Calculations on Ba₂FeCu₃Ga₁₀ (Cm, monoclinic) (under 10 GPa pressure) with DFT (r2SCAN) yield a density of states within about 0.4 eV of the Fermi energy of 0.331 states/eV per atom. Calculations on HgCu₅ (Amm2, orthorhombic) with PET-MAD-S 1.6 (machine-learned potential) yield an elastic Debye temperature θD of 228.6 K.